{"formula": "C7H9N", "sg": "C2/c", "case": "at 6 GPa", "xc": "HSE06+D3", "longest N bond length in the first coordination shell [Å]": 1.325, "dilatation ΔV/V [%]": -22.82}
{"formula": "AuSrAs", "sg": "P-6m2", "case": "at 1.5 GPa", "xc": "PET-MAD-S 1.6 (machine-learned potential)", "V/N [Å³ per atom]": 24.2}
{"formula": "SiAsS3", "sg": "C2/m", "xc": "rev-vdW-DF2", "hole effective mass (harmonic mean over directions) [m₀]": 1.177, "median optical transition energy E_med [eV]": 4.003}
{"formula": "sodium carbodiimide (Na2CN2)", "sg": "C2/m", "xc": "MGGAC", "calculated E_g [eV]": 4.09}
{"formula": "Zn3HgS4", "sg": "Amm2", "case": "Imm2 configuration", "xc": "DFT-LDA", "remark": "doubtful: it includes the strain energy of another functional's geometry", "energy relative to the P-43m ordering [meV atom⁻¹]": 9.152}
{"formula": "NaAs3O4I2", "sg": "Amm2", "case": "at 4 GPa", "xc": "M06", "calculated E_g [eV]": 1.98}
{"formula": "SrRuCoO6", "sg": "P312", "xc": "HSE06 hybrid DFT", "net magnetic moment μ [μB per atom]": 0.11}
{"formula": "HgPbS2", "sg": "P4/mmm", "xc": "DFT (PBEsol)", "elastic modulus C13 [GPa]": 39.12, "elastic modulus C33 [GPa]": 127.4, "elastic modulus C44 [GPa]": 17.40, "Poisson's ratio (Hill)": 0.331, "longitudinal sound velocity v_l (polycrystalline) [km s⁻¹]": 3.433, "transverse acoustic velocity v_T in polycrystalline form [km s⁻¹]": 1.724}
{"formula": "Cs2Ca2PAs", "sg": "P4mm", "xc": "AM05", "hole effective mass (harmonic mean over directions) [m₀]": 1.046}
{"formula": "CrAg2Se2F", "sg": "Pmmn", "case": "alternating spin-up and spin-down (010) planes", "xc": "WC", "remark": "doubtful: it includes the strain energy of another functional's geometry", "total energy with respect to the ferromagnetically initialized calculation [meV per Cr atom]": 66.70}
{"formula": "In4NPAs2", "sg": "P-4m2", "xc": "WC", "V/N [Å³ per atom]": 24.3}
{"formula": "α-AgSbS2", "sg": "C2/c", "case": "+2.4% biaxial strain in the (100) plane", "xc": "r2SCAN meta-GGA", "CBM effective mass [m₀]": 0.67}